Simulation summary

With r²SCAN, we obtain for Au<sub>7</sub>Ag<sub>2</sub> (space group P-31m, #162) a formation enthalpy of -0.04 eV per atom.
With r²SCAN, we obtain for SrAg<sub>3</sub>Cs<sub>4</sub>F<sub>12</sub> (space group Im-3m, #229) a formation enthalpy of -2.45 eV per atom.
Calculations on MgP<sub>4</sub>O<sub>11</sub> (space group Cmce, #64) with r²SCAN yield a formation enthalpy of -2.40 eV per atom.
Calculations on Nd<sub>4</sub>Ge<sub>3</sub>S<sub>12</sub> (space group R3c, #161) with r²SCAN yield a formation enthalpy of -1.47 eV per atom.
With r²SCAN, we obtain for SrMg11Pt (space group C2/m) a formation enthalpy of -0.19 eV per atom.
With r²SCAN, we obtain for Ni<sub>4</sub>Nb<sub>4</sub>Si<sub>7</sub> (space group I4/mmm, #139) a formation enthalpy of -0.65 eV per atom.
Calculations on Rh<sub>5</sub>TiSc<sub>2</sub>B<sub>2</sub> (space group P4/mbm, #127) with r²SCAN yield a formation enthalpy of -0.94 eV per atom.
With r²SCAN+rVV10, we obtain for MoV<sub>2</sub>Te<sub>2</sub>Se<sub>4</sub> (space group P3m1, #156) a formation enthalpy of -0.64 eV per atom.
Calculations on Cs2KPBr6 (space group P21/c) with r²SCAN+rVV10 yield a formation enthalpy of -1.34 eV per atom.
With r²SCAN, we obtain for AlNi<sub>6</sub>Ge (space group P4/mmm, #123) a formation enthalpy of -0.34 eV per atom.
Calculations on PdNi<sub>3</sub>Ti<sub>2</sub>HfAs<sub>4</sub> (space group Pm, #6) with r²SCAN yield a formation enthalpy of -0.77 eV per atom.
With r²SCAN, we obtain for V<sub>2</sub>NbB (space group Cmcm, #63) a formation enthalpy of -0.45 eV per atom.
With r²SCAN+U, we obtain for SnMnBi<sub>2</sub>O<sub>6</sub> (space group R3, #146) a formation enthalpy of -1.66 eV per atom.
Calculations on Cs2NaIrF6 (space group R-3m) with r²SCAN yield a formation enthalpy of -2.54 eV per atom.
With r²SCAN, we obtain for RhSi3P3 (space group P1) a formation enthalpy of -0.38 eV per atom.
Calculations on AuCs<sub>2</sub>HCl<sub>6</sub> (space group I4/mmm, #139) with r²SCAN+rVV10 yield a formation enthalpy of -1.36 eV per atom.